First-principles data

[r2SCAN+D3(BJ)] GeO8Si3 (space group I-42m, no. 121): average electron effective mass = 0.51 m_0
[r2SCAN meta-GGA] Ca5S4Se (space group C2/m, no. 12), +0.75% shear strain between [001] and [010] (remark: doubtful): average electron effective mass = 0.42 m_0
[TASK] Cd2Mg6S5Te3 (space group P3m1, no. 156), +1% biaxial strain in the (0001) plane, other dimensions held: average electron effective mass = 0.40 m_0
[HSE06 hybrid DFT] Bi2NiRuTi2 (space group I-42d, no. 122), +1.6% biaxial strain in the (001) plane: average electron effective mass = 0.76 m_0
[sX-LDA] RbTaCl6 (space group C2/m) (remark: doubtful): average electron effective mass = 1.66 m_0
[r2SCAN+D3(BJ)] C14H8S6 (space group P21/c, no. 14), at 3 GPa: average electron effective mass = 1.69 m_0
[DFT (PBEsol)] MgSc2HfO6 (space group R-3): average electron effective mass = 2.50 m_0
[DFT-LDA] C12H8AgN5O3 (space group C2, no. 5), at 2 GPa: average electron effective mass = 2.08 m_0
[HSE06 hybrid DFT] Föppl-structure lithium peroxide, -4.5% biaxial strain in the (10-10) plane, other dimensions held: average electron effective mass = 0.93 m_0
[DFT (PBEsol)] Na2HgSiSSe3 (space group Cm): average electron effective mass = 0.17 m_0
[r2SCAN+D3(BJ)] CH3F2NOS (space group P-1), at 1 GPa: average electron effective mass = 1.08 m_0
[DFT (PBEsol)] HgLi2Se3SiTe (space group Cc, no. 9): average electron effective mass = 0.11 m_0